First-principles data

Q: What does PBEsol give for Ge at the Si position (Ge_Si) in orthorhombic nickel monosilicide (Pnma) (remark: not checked against measurements)?
A: The lowest eigenvalue of the elastic dipole tensor (positive for lattice expansion) is 2.8 eV, the intermediate eigenvalue of the elastic dipole tensor (positive for lattice expansion) is 3.0 eV and the largest eigenvalue of the defect force-dipole tensor (positive when the defect expands the lattice) is 3.3 eV.

Q: What does r2SCAN give for Be at the Ga position (Be_Ga) in beta-gallia (C2/m) (most stable geometry for each charge state) (remark: the supercell may bias an open shell's anisotropy; not checked against measurements)?
A: The lowest principal elastic dipole moment at charge 0 (positive sign: defect expands the lattice) is -9.5 eV, the P2 (q = 0), elastic dipole tensor eigenvalue with P1 ≤ P2 ≤ P3 (positive for expansion) is -7.9 eV and the largest principal value of the elastic dipole tensor in charge state 0 (positive for lattice expansion) is -6.5 eV.

Q: What does DD-r2SCAN give for Cu at the Hf position (Cu_Hf) in hafnium zirconate (Pc) (alloy with ordered site occupancies, energetically preferred defect structure taken separately for each charge) (remark: the supercell may bias an open shell's anisotropy; not checked against measurements)?
A: The lowest principal value of the defect elastic dipole, q = -1, Fermi energy at the valence-band maximum (expansion positive) is -6.0 eV, the second-largest principal value of the elastic dipole tensor Pij at q = -1 with the Fermi level at the valence band edge (positive sign for expansion) is -3.2 eV and the largest principal value of the elastic dipole tensor in charge state -1 with the Fermi level at the VBM (positive for lattice expansion) is 2.7 eV.

Task: estimate the HSE06 result for the N-N pair (N_C–N_C) in carbon (Fd-3m) (most stable geometry for each charge state).
Answer: lowest principal value of the defect elastic dipole, q = +1, Fermi energy at the valence-band maximum (expansion positive) -5.8 eV, second-largest principal value of the elastic dipole tensor Pij at q = +1 with the Fermi level at the valence band edge (positive sign for expansion) -5.8 eV and largest principal value of the elastic dipole tensor in charge state +1 with the Fermi level at the VBM (positive for lattice expansion) 19.1 eV

Task: estimate the HSE06 result for Hf on Al's site in wurtzite AlN (P63mc) (in its lowest form at each charge) (remark: not checked against measurements).
Answer: lowest principal value of the defect elastic dipole, q = +1, Fermi energy at the valence-band maximum (expansion positive) 9.1 eV, second-largest principal value of the elastic dipole tensor Pij at q = +1 with the Fermi level at the valence band edge (positive sign for expansion) 9.1 eV and largest principal value of the elastic dipole tensor in charge state +1 with the Fermi level at the VBM (positive for lattice expansion) 12.8 eV

Task: estimate the r2SCAN result for the Si-vacancy pair (Si_Ga–V_P) in zinc-blende gallium(III) phosphide (F-43m) (most stable geometry for each charge state) (remark: not checked against measurements).
Answer: lowest principal elastic dipole moment at charge 0 (positive sign: defect expands the lattice) -18.0 eV, P2 (q = 0), elastic dipole tensor eigenvalue with P1 ≤ P2 ≤ P3 (positive for expansion) -7.8 eV and largest principal value of the elastic dipole tensor in charge state 0 (positive for lattice expansion) 1.9 eV

Task: estimate the DD-r2SCAN result for Sc at the Si position (Sc_Si) in α-quartz silicon dioxide (most stable geometry for each charge state) (remark: the supercell may bias an open shell's anisotropy; not checked against measurements).
Answer: lowest principal elastic dipole moment at charge 0 (positive sign: defect expands the lattice) 0.8 eV, P2 (q = 0), elastic dipole tensor eigenvalue with P1 ≤ P2 ≤ P3 (positive for expansion) 2.9 eV and largest principal value of the elastic dipole tensor in charge state 0 (positive for lattice expansion) 10.9 eV

Q: What does HSE06 give for P on Ge's site next to P on Si's site in zinc-blende SiGe (F-43m) (an ordered alloy, in its lowest form at each charge) (remark: not checked against measurements)?
A: The lowest principal value of the defect elastic dipole, q = +1, Fermi energy at the valence-band maximum (expansion positive) is -5.3 eV, the second-largest principal value of the elastic dipole tensor Pij at q = +1 with the Fermi level at the valence band edge (positive sign for expansion) is -5.3 eV and the largest principal value of the elastic dipole tensor in charge state +1 with the Fermi level at the VBM (positive for lattice expansion) is 5.5 eV.

Task: estimate the HSEsol result for Co at a substitutional site (Co_Ge) in diamond-cubic germanium (most stable geometry for each charge state).
Answer: lowest principal value of the defect elastic dipole, q = -1, Fermi energy at the valence-band maximum (expansion positive) -5.7 eV, second-largest principal value of the elastic dipole tensor Pij at q = -1 with the Fermi level at the valence band edge (positive sign for expansion) 0.7 eV and largest principal value of the elastic dipole tensor in charge state -1 with the Fermi level at the VBM (positive for lattice expansion) 0.7 eV

Q: What does HSE06 give for a P interstitial defect (P_i) in 4H-carborundum (at the lowest point of the migration energy curve) (remark: a rival form or path lies close; not checked against measurements)?
A: The lowest principal value of the defect elastic dipole, q = -1, Fermi energy at the valence-band maximum (expansion positive) is 24.7 eV, the second-largest principal value of the elastic dipole tensor Pij at q = -1 with the Fermi level at the valence band edge (positive sign for expansion) is 34.3 eV and the largest principal value of the elastic dipole tensor in charge state -1 with the Fermi level at the VBM (positive for lattice expansion) is 40.1 eV.

Task: estimate the HSE06 result for interstitial H next to interstitial O in monoclinic HfO2 (P21/c) (in its lowest form at each charge) (remark: not checked against measurements).
Answer: lowest principal value of the defect elastic dipole, q = +1, Fermi energy at the valence-band maximum (expansion positive) 1.7 eV, second-largest principal value of the elastic dipole tensor Pij at q = +1 with the Fermi level at the valence band edge (positive sign for expansion) 5.5 eV and largest principal value of the elastic dipole tensor in charge state +1 with the Fermi level at the VBM (positive for lattice expansion) 9.4 eV

Q: What does HSE06 give for the F-N pair (F_O–N_O) in theta-aluminium oxide (most stable geometry for each charge state) (remark: the supercell may bias an open shell's anisotropy; not checked against measurements)?
A: The lowest principal value of the defect elastic dipole, q = +1, Fermi energy at the valence-band maximum (expansion positive) is 2.2 eV, the second-largest principal value of the elastic dipole tensor Pij at q = +1 with the Fermi level at the valence band edge (positive sign for expansion) is 5.2 eV and the largest principal value of the elastic dipole tensor in charge state +1 with the Fermi level at the VBM (positive for lattice expansion) is 8.3 eV.

Q: What does PBEsol give for interstitial B in beta-Si3N4 (P63/m) (in the lowest form on its migration path) (remark: not checked against measurements)?
A: The lowest principal value of the defect elastic dipole, q = +1, Fermi energy at the valence-band maximum (expansion positive) is 4.1 eV, the second-largest principal value of the elastic dipole tensor Pij at q = +1 with the Fermi level at the valence band edge (positive sign for expansion) is 5.5 eV and the largest principal value of the elastic dipole tensor in charge state +1 with the Fermi level at the VBM (positive for lattice expansion) is 20.0 eV.

Task: estimate the HSE06 result for a Sn interstitial defect (Sn_i) in A-type lanthanum(III) oxide (at the lowest point of the migration energy curve) (remark: not checked against measurements).
Answer: lowest principal elastic dipole moment at charge 0 (positive sign: defect expands the lattice) 19.6 eV, P2 (q = 0), elastic dipole tensor eigenvalue with P1 ≤ P2 ≤ P3 (positive for expansion) 30.5 eV and largest principal value of the elastic dipole tensor in charge state 0 (positive for lattice expansion) 35.8 eV

Task: estimate the HSE06 result for a vacancy on the Hf sublattice (V_Hf) in hafnium orthosilicate (I41/amd) (most stable geometry for each charge state) (remark: a doubtful state; not checked against measurements).
Answer: lowest principal value of the defect elastic dipole, q = -4, Fermi energy at the valence-band maximum (expansion positive) 18.2 eV, second-largest principal value of the elastic dipole tensor Pij at q = -4 with the Fermi level at the valence band edge (positive sign for expansion) 18.2 eV and largest principal value of the elastic dipole tensor in charge state -4 with the Fermi level at the VBM (positive for lattice expansion) 27.9 eV

Task: estimate the HSE06 result for the B-vacancy pair (B_Ga–V_N) in wurtzite gallium(III) nitride (most stable geometry for each charge state) (remark: not checked against measurements).
Answer: lowest principal value of the defect elastic dipole, q = +1, Fermi energy at the valence-band maximum (expansion positive) -20.4 eV, second-largest principal value of the elastic dipole tensor Pij at q = +1 with the Fermi level at the valence band edge (positive sign for expansion) -20.4 eV and largest principal value of the elastic dipole tensor in charge state +1 with the Fermi level at the VBM (positive for lattice expansion) -3.0 eV

Task: estimate the HSE06 result for interstitial Ge in cubic Y2O3 (Ia-3) (in the lowest form on its migration path) (remark: not checked against measurements).
Answer: lowest principal value of the defect elastic dipole, q = +4, Fermi energy at the valence-band maximum (expansion positive) 19.6 eV, second-largest principal value of the elastic dipole tensor Pij at q = +4 with the Fermi level at the valence band edge (positive sign for expansion) 21.2 eV and largest principal value of the elastic dipole tensor in charge state +4 with the Fermi level at the VBM (positive for lattice expansion) 24.3 eV

Task: estimate the HSE06 result for the Li-Li pair (Li_Zn–Li_Zn) in indium gallium zinc oxide (P2/m) (ordered cation distribution, stable (not metastable) configuration for each charge state) (remark: the supercell may bias an open shell's anisotropy; not checked against measurements).
Answer: lowest principal value of the defect elastic dipole, q = -1, Fermi energy at the valence-band maximum (expansion positive) -5.8 eV, second-largest principal value of the elastic dipole tensor Pij at q = -1 with the Fermi level at the valence band edge (positive sign for expansion) -2.9 eV and largest principal value of the elastic dipole tensor in charge state -1 with the Fermi level at the VBM (positive for lattice expansion) -2.2 eV

Task: estimate the HSE06 result for the Al-vacancy pair (Al_In–V_In) in zinc-blende indium(III) phosphide (F-43m) (at the lowest point of the migration energy curve) (remark: the same calculation in r2SCAN missed its lab check).
Answer: lowest principal value of the defect elastic dipole, q = -3, Fermi energy at the valence-band maximum (expansion positive) -13.5 eV, second-largest principal value of the elastic dipole tensor Pij at q = -3 with the Fermi level at the valence band edge (positive sign for expansion) -13.1 eV and largest principal value of the elastic dipole tensor in charge state -3 with the Fermi level at the VBM (positive for lattice expansion) -11.9 eV

Q: What does r2SCAN give for a sulfur divacancy (V_S–V_S) in zinc-blende ZnS (F-43m) (most stable geometry for each charge state) (remark: not checked against measurements)?
A: The lowest principal elastic dipole moment at charge 0 (positive sign: defect expands the lattice) is -19.5 eV, the P2 (q = 0), elastic dipole tensor eigenvalue with P1 ≤ P2 ≤ P3 (positive for expansion) is -17.4 eV and the largest principal value of the elastic dipole tensor in charge state 0 (positive for lattice expansion) is -9.7 eV.

Task: estimate the HSE06 result for the N-vacancy pair (N_O–V_O) in monoclinic zirconium oxide (at the lowest point of the migration energy curve) (remark: a rival form or path lies close; not checked against measurements).
Answer: lowest principal value of the defect elastic dipole, q = -1, Fermi energy at the valence-band maximum (expansion positive) -1.9 eV, second-largest principal value of the elastic dipole tensor Pij at q = -1 with the Fermi level at the valence band edge (positive sign for expansion) 0.0 eV and largest principal value of the elastic dipole tensor in charge state -1 with the Fermi level at the VBM (positive for lattice expansion) 5.2 eV

Q: What does HSE06 give for Au at a substitutional site (Au_Si) in diamond cubic elemental silicon (most stable geometry for each charge state) (remark: the spin is unsure)?
A: The lowest principal value of the defect elastic dipole, q = -1, Fermi energy at the valence-band maximum (expansion positive) is -7.9 eV, the second-largest principal value of the elastic dipole tensor Pij at q = -1 with the Fermi level at the valence band edge (positive sign for expansion) is 5.9 eV and the largest principal value of the elastic dipole tensor in charge state -1 with the Fermi level at the VBM (positive for lattice expansion) is 5.9 eV.

Q: What does r2SCAN give for the F-H pair (F_O–H_i) in zirconium orthosilicate (I41/amd) (most stable geometry for each charge state) (remark: the pair may not be bound; not checked against measurements)?
A: The lowest principal value of the defect elastic dipole, q = +2, Fermi energy at the valence-band maximum (expansion positive) is -1.3 eV, the second-largest principal value of the elastic dipole tensor Pij at q = +2 with the Fermi level at the valence band edge (positive sign for expansion) is 6.1 eV and the largest principal value of the elastic dipole tensor in charge state +2 with the Fermi level at the VBM (positive for lattice expansion) is 13.4 eV.

Q: What does PBEsol give for W at a substitutional site (W_Ti) in hexagonal close-packed titanium (remark: this method missed its lab check)?
A: The lowest eigenvalue of the elastic dipole tensor (positive for lattice expansion) is -4.5 eV, the intermediate eigenvalue of the elastic dipole tensor (positive for lattice expansion) is -1.0 eV and the largest eigenvalue of the defect force-dipole tensor (positive when the defect expands the lattice) is 1.5 eV.